DFT results

[r2SCAN meta-GGA] Rh4Ir (I4/m): imaginary part of the dielectric constant due to interband transitions at 3 eV = 16, imaginary part of the dielectric constant due to interband transitions at 5 eV = 3.9
[r2SCAN meta-GGA] hcp silver: imaginary part of the dielectric constant due to interband transitions at 0.5 eV = 0.01, imaginary part of the dielectric constant due to interband transitions at 0.75 eV = 0.03, imaginary part of the dielectric constant due to interband transitions at 1 eV = 0.05, imaginary part of the dielectric constant due to interband transitions at 1.25 eV = 0.15, imaginary part of the dielectric constant due to interband transitions at 1.5 eV = 1.1, imaginary part of the dielectric constant due to interband transitions at 2 eV = 1.8
[r2SCAN meta-GGA] Sr₂Ca₂Zn₃ (R3̄m, rhombohedral): imaginary part of the dielectric constant due to interband transitions at 3 eV = 4.2, imaginary part of the dielectric constant due to interband transitions at 5 eV = 3.9
[r2SCAN meta-GGA] YPd₇As₂ (I4/mmm, tetragonal): imaginary part of the dielectric constant due to interband transitions at 0.5 eV = 37, imaginary part of the dielectric constant due to interband transitions at 0.75 eV = 21, imaginary part of the dielectric constant due to interband transitions at 1 eV = 16, imaginary part of the dielectric constant due to interband transitions at 1.25 eV = 16, imaginary part of the dielectric constant due to interband transitions at 1.5 eV = 20, imaginary part of the dielectric constant due to interband transitions at 2 eV = 24
[r2SCAN meta-GGA] InTi₃N₂ (P6₃/mmc, hexagonal): imaginary part of the dielectric constant due to interband transitions at 3 eV = 10, imaginary part of the dielectric constant due to interband transitions at 5 eV = 8.7
[r²SCAN+rVV10] Tl₃Au₂Br₇ (I4/mmm, tetragonal): imaginary part of the dielectric constant due to interband transitions at 3 eV = 1.7, imaginary part of the dielectric constant due to interband transitions at 5 eV = 7.2
[r2SCAN meta-GGA] TbRh₂B₂C (I4/mmm, tetragonal): imaginary part of the dielectric constant due to interband transitions at 3 eV = 15, imaginary part of the dielectric constant due to interband transitions at 5 eV = 7.0
[r2SCAN meta-GGA] NbW₂ (I4/mmm, tetragonal): imaginary part of the dielectric constant due to interband transitions at 0.5 eV = 53, imaginary part of the dielectric constant due to interband transitions at 0.75 eV = 49, imaginary part of the dielectric constant due to interband transitions at 1 eV = 38, imaginary part of the dielectric constant due to interband transitions at 1.25 eV = 33, imaginary part of the dielectric constant due to interband transitions at 1.5 eV = 30, imaginary part of the dielectric constant due to interband transitions at 2 eV = 23